formula  symmetry  functional  calculated band gap [eV]
MnTlCl₃  No. 74  r²SCAN+U+rVV10  4.23
MgLi₂S₂  No. 156  HSE06  4.21